DFT results

HSE06 predicts that a silicon interstitial in ZnSe (zinc(II) selenide) (remark: the guest may have taken a host atom's site) has a distance from the Si atom to its nearest neighbour, Se (charge +4) of 2.30 Å.